Computed values

MgHg₄S₂Se₃ (space group R3m, rhombohedral), -0.75% (0001) biaxial strain by BEEF-vdW -> elastic strain energy 0.770 meV atom⁻¹, average in-plane stress (tensile positive) -0.547 GPa